1. interstitial H near the interface of monoclinic ZrO2(001) on amorphous SiO2, 0.9 Å into the amorphous SiO2 from interface 1, bonded to 1 O at charge +1, bonded to 1 Si at charge -1: DFT-r2SCAN (remark: one site in one model; includes a wider rearrangement of the stack; the H stays a proton, with its electrons on the stack's own atoms; its depth differs with its charge; the same calculation in HSE06 missed its lab check) defect effective U parameter centered on charge state 0 -2.24 eV
2. Pca2₁ Hf0.5Zr0.5O2 with 6.25% Si on the cation sites, polar-phase (001) in-plane lattice, ε∥ = +2%, this phase in its lowest-energy epitaxial orientation, single quasirandom Hf15Zr15Si2O64 supercell: r2SCAN+rVV10 effective coordination number of O 2.9, mean bond length around O 2.077 Å
3. thermal ALD of MoSi2 films on a (10-11)-oriented, Si-terminated hexagonal MoSi2 substrate by successive exposures to MoO2Cl2 and SiH3Cl, doses: 10 Pa for 2 s then 100 Pa for 10 s, with 5 s purges: a mean-field microkinetic model on optB88-vdW//rev-vdW-DF2 (worse than guessing on published processes) (remark: this model missed its lab check; some by-products' volatility is assumed; saturation is unsure, as dense layers rebuild the surface; no growth of MoSi2, with solid SiO2 favoured; that may be false, as this functional puts deposition too far uphill) net GPC (Mo, 100 °C) 0.00 atoms/nm², net GPC (Si, 100 °C) 0.00 atoms/nm², net GPC (Mo, 300 °C) 0.00 atoms/nm², net GPC (Si, 300 °C) 0.00 atoms/nm², net GPC (Mo, 400 °C) 0.00 atoms/nm², net GPC (Si, 400 °C) 0.00 atoms/nm²
4. IGZO [P2/m], N_O–v_Ga center, ordered cation distribution, stable (not metastable) configuration for each charge state: DFT-HSE06 (remark: the pair may not be bound; the supercell may bias an open shell's anisotropy; not checked against measurements) gradient of formation energy against tensile biaxial strain, (001) plane, charge -3, p-type limit (EF at VBM) -268 meV/%, strain coefficient of the formation energy for uniaxial stress along [100], tension positive, charge state q = -3, EF = VBM -39 meV/%
5. amorphous gallium zinc oxide (Ga:Zn = 5:1 in atomic ratio) with interstitial oxygen, at a site where it rests at charge 0 as a peroxide ion, with O bonded to Ga at 1.82 Å, and O bonded to Zn at 1.92 Å, Ga at 1.92 Å, Fermi level at the conduction band minimum, against ½O2: DFT-r2SCAN (remark: a learned potential made the glass; not checked against measurements, and a related check on crystals missed; a single hole may be bound too weakly; one site in one model) E^f (q = -1) -0.40 eV
6. bare W(110) slab, WCl5 adsorbed on a full inhibitor layer of acetic acid (bound by AcOH → C2H3O2* + ½ H2; 7.4 per nm²), less one molecule per cell,, 1.48 nm² periodic slab, gas held at 10 Pa: transition-state theory on r2SCAN+rVV10 (remark: not checked against measurements; each molecule is taken to wait as the bound ion; the adsorbed precursor is ionized, so this holds only at about one per cell; with estimated vibrations) log10 of the equilibrium fractional coverage by the intact molecule at 400 °C, ignoring reactions -2.9
7. diamond cubic Si [Fd-3m], Au on Si's site, charge +1, no free-carrier scattering, 1e20 defects/cm³: r2SCAN + T-matrix and Boltzmann transport (remark: this method missed its lab check on dopants that give free carriers; rough, as its electronic state depends on the k-points; rough, as an atom is too loosely held to be harmonic; sensitive to a small gap between the defect's levels) decrease in the lattice contribution to the thermal conductivity at 300 K 83 %, thermal resistivity increment ΔW (300 K) 31 m K/kW
8. α-cristobalite SiO2(101) with 4.9 NH2 per nm², band of the symmetric N-H stretch of weakly hydrogen-bonded NH2 bonded to Si (the lower in wavenumber of 2 such; one mode per cell) at the reacting site before the step N-H* + Hf(NEtMe)4 → N-Hf(NEtMe)3* + HNEtMe, 1.6 nm² cell: DFT-PBEsol (remark: one of several forms of this termination) average bond length for the stretching mode 1.033 Å